Calculated properties

| Compound | Space group | Case | Theory | Remark | Result |
|---|---|---|---|---|---|
| SnGeO4 | Cmmm | -1.5% uniaxial strain along [010] | PBE | - | lowest ω_opt(Γ) (< 0 if imaginary) 118.0 cm-1 |
| ordered Hf0.5Ti0.5N | #187 | +2.25% shear strain between [11-20] and [1-100] | PBEsol | doubtful | ⟨v_F⟩ 4.348 10⁵ m/s |